DFT results

At the r2SCAN level, rhombohedral Au3Ba in #166 shows a L* value of 75, an a* of 6, a CIE b* of 7 and a C* of 9. At the r2SCAN level, monoclinic InAu3Mg in #11 shows a L* value of 89, an a* of -1, a CIE b* of 5 and a C* of 5. At the r2SCAN level, orthorhombic GaFe2Sc in #51 shows a L* value of 78, an a* of -1, a CIE b* of 2 and a C* of 2. According to r2SCAN, monoclinic ordered Mg0.5Zn1.5Al in #15 has a L* value of 92, an a* of 1, a CIE b* of -4 and a C* of 4. According to r2SCAN, orthorhombic AlAu3Nb12 in #47 has a L* value of 84, an a* of 1, a CIE b* of 2 and a C* of 2. At the r2SCAN level, hexagonal PdMgSc in #189 shows a L* value of 81, an a* of 2, a CIE b* of 11 and a C* of 11. According to r2SCAN, tetragonal In6Pt4La in #121 has a L* value of 80, an a* of -1, a CIE b* of 0.00 and a C* of 1. According to r2SCAN, tetragonal AgMn2Zr3 in #123 has a L* value of 80, an a* of 0.00, a CIE b* of 9 and a C* of 9.